| Compound | Case | Method | Remark | Result |
|---|---|---|---|---|
| α-cristobalite SiO2(101) with 4.9 NH2 per nm² | band of the antisymmetric N-H stretch of hydrogen-bonded NH2 bonded to Si (one mode per cell) at the reacting site after the step N-H* + Hf(NEtMe)4 → N-Hf(NEtMe)3* + HNEtMe, 1.6 nm² cell | rev-vdW-DF2 | such values missed their lab check in r2SCAN+rVV10; one of several forms of this termination; the product may have lower forms | harmonic wavenumber 3409 cm-1 |
| SrTiO3 perovskite (2 Sc_Ti + 1 O vacancy per 4 f.u.) | minimum-energy arrangement among those tried, cell and ions relaxed to zero stress, Cm, pseudocubic directions a ≤ b ≤ c, single-domain state, fixed cell, 0 K | DFT-LDA | the same calculation in r2SCAN+rVV10 missed its lab check; the cell is polar, so this may be a frozen ferroelectric's response; omits the quantum motion that keeps real SrTiO3 non-polar | permittivity between fields of ±1 MV/cm (along c) 30.6; polarization induced by 1 MV/cm (along c, in the stiffer sense) 2.61 μC/cm²; energy density stored at 1 MV/cm (along c, in the stiffer sense) 1.30 J/cm³; polarization induced by 1 MV/cm (along c, in the softer sense) 2.63 μC/cm²; energy density stored at 1 MV/cm (along c, in the softer sense) 1.32 J/cm³ |
| amorphous In-Zn-O with In:Zn = 5:1 | O atom (bonded to 4 In at 2.09 to 2.19 Å), defect-free quenched configuration #2 | LAK on r2SCAN geometries | such values missed their lab check; a learned potential made the glass | quadrupole coupling C_Q of ¹⁷O 1.56 MHz |
| fluorine substituting for oxygen in amorphous InGaZnO4 with a low density of 5.53 g/cm³ | at an O site originally bonded to Zn at 2.07 Å, In at 2.09 Å, In at 2.15 Å, Zn at 2.17 Å, Fermi level at the conduction band minimum, against ½F2 and ½O2 | DD-PBE0 | a learned potential made the glass; not checked against measurements; one site in one model; includes a lasting rearrangement of the glass | formation energy (charge -1) -0.20 eV |